First-principles data

| Crystal | Space group | Method | Density of states within about 0.2 eV of the Fermi level [states/eV per atom] |
|---|---|---|---|
| Y$_2$Cu$_2$Zn | Immm, orthorhombic | HSE03 | 0.668 |